r²SCAN run on SrLaRh2O6 (Pmn21) finished: mean atoms-in-molecules (AIM) basin volume for Sr = 14.9 Å³, mean atoms-in-molecules (AIM) basin volume for La = 17.2 Å³, mean atoms-in-molecules (AIM) basin volume for Rh = 11.2 Å³, mean atoms-in-molecules (AIM) basin volume for O = 11.4 Å³
r²SCAN run on tetragonal V₅Pd₄Pt (P4/mmm) finished: mean atoms-in-molecules (AIM) basin volume for V = 10.6 Å³, mean atoms-in-molecules (AIM) basin volume for Pd = 17.6 Å³, mean atoms-in-molecules (AIM) basin volume for Pt = 18.7 Å³
r²SCAN run on MgAg3Al2 (P63/mmc) finished: mean atoms-in-molecules (AIM) basin volume for Mg = 6.0 Å³, mean atoms-in-molecules (AIM) basin volume for Ag = 23.1 Å³, mean atoms-in-molecules (AIM) basin volume for Al = 13.9 Å³
r²SCAN run on monoclinic Ca₈IrPd₂ (Cm) finished: mean atoms-in-molecules (AIM) basin volume for Ca = 20.7 Å³, mean atoms-in-molecules (AIM) basin volume for Ir = 56.7 Å³, mean atoms-in-molecules (AIM) basin volume for Pd = 56.6 Å³
r²SCAN run on orthorhombic Sr₂Pd₃As₃ (Immm) finished: mean atoms-in-molecules (AIM) basin volume for Sr = 18.4 Å³, mean atoms-in-molecules (AIM) basin volume for Pd = 21.3 Å³, mean atoms-in-molecules (AIM) basin volume for As = 22.8 Å³
r2SCAN+rVV10 run on triclinic C₁₂H₁₁CuIN₃S₂ (P-1) finished: mean atoms-in-molecules (AIM) basin volume for Cu = 13.7 Å³, mean atoms-in-molecules (AIM) basin volume for C = 10.7 Å³, mean atoms-in-molecules (AIM) basin volume for N = 16.5 Å³, mean atoms-in-molecules (AIM) basin volume for H = 6.5 Å³, mean atoms-in-molecules (AIM) basin volume for S = 25.2 Å³, mean atoms-in-molecules (AIM) basin volume for I = 50.5 Å³
r²SCAN run on tetragonal LaMgPd₂Al (P4/nmm) finished: mean atoms-in-molecules (AIM) basin volume for La = 23.2 Å³, mean atoms-in-molecules (AIM) basin volume for Mg = 7.9 Å³, mean atoms-in-molecules (AIM) basin volume for Pd = 31.6 Å³, mean atoms-in-molecules (AIM) basin volume for Al = 9.5 Å³
r²SCAN run on orthorhombic Ba₂Au₃Ge₅ (Ibam) finished: mean atoms-in-molecules (AIM) basin volume for Ba = 25.3 Å³, mean atoms-in-molecules (AIM) basin volume for Au = 25.3 Å³, mean atoms-in-molecules (AIM) basin volume for Ge = 20.3 Å³